DFT results

La3PtGe3 [C2/m] / DFT (r2SCAN) / ΔH_f: -1.05 eV/atom
Sc4RhPd2In [R-3m] / DFT (r2SCAN) / atomic volume: 18.7 Å3/atom